Simulation summary

According to r²SCAN, a neutral vacancy on the La sublattice in monoclinic LaNbO₄ (P2/c, no. 13) (24-atom cell, from the pure elements) (remark: doubtful: it includes the strain energy of another functional's geometry) has a defect formation enthalpy ΔHf of 14.81 eV. According to r²SCAN, a neutral F vacancy in Rb2TeO2F4 (I4/m) (36-atom cell, from the pure elements) has a defect formation enthalpy ΔHf of 4.06 eV. According to PBEsol, a neutral Ca antisite on the La site (site 1 of 2) in monoclinic CaLa₂Se₄ (P2/m, no. 10) (28-atom cell, from the pure elements) has a defect formation enthalpy ΔHf of 1.77 eV. According to r²SCAN, a neutral K antisite on the Cs site in tetragonal CsKPdH₂ (I4mm, no. 107) (25-atom cell, from the pure elements) has a defect formation enthalpy ΔHf of -0.10 eV. At the LDA level, neutral O at an interstitial site in orthorhombic TiMo₃S₈ (Pmm2, no. 25) (24-atom cell, from the pure elements) (remark: doubtful: it includes the strain energy of another functional's geometry) shows a defect formation enthalpy ΔHf of -0.95 eV. At the r2SCAN+D3(BJ) level, a neutral Ga-on-In antisite (site 1 of 2) in Sc2In3GaN6 (C2/m) (36-atom cell, from the pure elements) shows a defect formation enthalpy ΔHf of -0.34 eV. At the LDA level, a neutral vacancy on the Co sublattice (12-fold site) in hexagonal Co₆ZrSi₄ (P-6m2, no. 187) (33-atom cell, from the pure elements) (remark: doubtful: it includes the strain energy of another functional's geometry) shows a defect formation enthalpy ΔHf of 1.89 eV. At the MACE-MPA-0+D3(BJ) (machine-learned potential) level, a neutral S antisite on the Se site (site 2 of 3) in trigonal Hf₃ZrS₅Se₃ (P3m1, no. 156) (36-atom cell, from the pure elements) shows a defect formation enthalpy ΔHf of -0.48 eV. According to HSE06, a neutral vacancy on the I sublattice (next to 1 K, 3 Rb and 2 Tl) in monoclinic Rb₂KTlI₄ (P2/m, no. 10) (32-atom cell, from the pure elements) (remark: doubtful: it includes the strain energy of another functional's geometry) has a defect formation enthalpy ΔHf of 3.37 eV. At the rev-vdW-DF2 level, a neutral Nb antisite on the W site in tetragonal Nb₂WMo (P4/mmm, no. 123) (32-atom cell, from the pure elements) (remark: doubtful: it includes the strain energy of another functional's geometry) shows a defect formation enthalpy ΔHf of 0.00 eV. At the PBEsol level, a neutral Se vacancy in Tl5Se2I (I4/mcm) (32-atom cell, from the pure elements) shows a defect formation enthalpy ΔHf of 1.99 eV. According to PET-OMAD-S (machine-learned potential), a neutral vacancy on the Nb sublattice (site 3 of 6) in orthorhombic Nb₁₄WPt (Cmmm, no. 65) (32-atom cell, from the pure elements) has a defect formation enthalpy ΔHf of 2.93 eV. At the MACE-MPA-0 (machine-learned potential) level, a neutral H interstitial in Mg2Ge (P31m) (27-atom cell, Ge-rich) shows a defect formation enthalpy ΔHf of 0.44 eV. At the HSE06 level, a neutral vacancy on the Sc sublattice in rhombohedral ScPt₄Al₃ (R-3m, no. 166) (32-atom cell, from the pure elements) (remark: doubtful: it includes the strain energy of another functional's geometry) shows a defect formation enthalpy ΔHf of 4.17 eV. At the r2SCAN+SOC level, a neutral Zr antisite on the Hf site in tetragonal Hf₂ZrPd₉ (P4/mmm, no. 123) (24-atom cell, from the pure elements) (remark: doubtful: it includes the strain energy of another functional's geometry) shows a defect formation enthalpy ΔHf of 0.19 eV. According to HSE06, a neutral Al self-interstitial in tetragonal Fe₂CoAl₄ (I4/mmm, no. 139) (28-atom cell, from the pure elements) (remark: doubtful: it includes the strain energy of another functional's geometry) has a defect formation enthalpy ΔHf of -1.35 eV. According to r²SCAN, a neutral Se antisite on the S site (site 1 of 2) in trigonal Zn₆S₅Se (P31m, no. 157) (36-atom cell, from the pure elements) has a defect formation enthalpy ΔHf of 0.39 eV. At the PBEsol level, a neutral vacancy on the C sublattice in trigonal Ti₆CN (P-31c, no. 163) (48-atom cell, from the pure elements) shows a defect formation enthalpy ΔHf of 2.05 eV. According to r2SCAN+rVV10, a neutral Pt antisite on the Ga site (4-fold site) in tetragonal La₂Pt₄Ga₃Al (P-4m2, no. 115) (30-atom cell, from the pure elements) has a defect formation enthalpy ΔHf of 0.60 eV. According to rev-vdW-DF2, a neutral Br self-interstitial in trigonal La₂GeBr₂ (P-3m1, no. 164) (35-atom cell, from the pure elements) (remark: doubtful: it includes the strain energy of another functional's geometry) has a defect formation enthalpy ΔHf of -0.89 eV. At the PBEsol level, a neutral Sc vacancy in SrSc2FeO6 (R-3) (30-atom cell, from the pure elements) shows a defect formation enthalpy ΔHf of 6.91 eV. At the LDA level, a neutral vacancy on the Ca sublattice in tetragonal Ca₂MgPt₄Al₃ (P-4m2, no. 115) (40-atom cell, from the pure elements) (remark: doubtful: it includes the strain energy of another functional's geometry) shows a defect formation enthalpy ΔHf of 3.43 eV. At the r2SCAN+rVV10 level, a neutral Ba self-interstitial in orthorhombic BaYAgS₂Se (Cmcm, no. 63) (36-atom cell, from the pure elements) (remark: doubtful) shows a defect formation enthalpy ΔHf of 1.90 eV. According to r2SCAN+SOC, a neutral He interstitial in KLiHgF6 (P312) (27-atom cell, from the pure elements) has a defect formation enthalpy ΔHf of 0.12 eV.